the insertion Ti(CH3)Cl3(g) + SiF2(g) → Ti(SiF2CH3)Cl3(g) was studied in transition-state theory with Eckart tunneling on CCSD(T)//ωB97X-D3(BJ) (remark: the same calculation in ωB97M-V missed its lab check on rates; may be far slower at low pressure; its basis overbinds saddles with such heavy atoms, so the barrier is probably too low), where its log10 rate constant (cm3 molecule-1 s-1, 100 °C, high-P limit) equals -16.2, its log10 rate constant (cm3 molecule-1 s-1, 200 °C, high-P limit) equals -15.8, its log10 rate constant (cm3 molecule-1 s-1, 300 °C, high-P limit) equals -15.5 and its log10 rate constant (cm3 molecule-1 s-1, 400 °C, high-P limit) equals -15.3.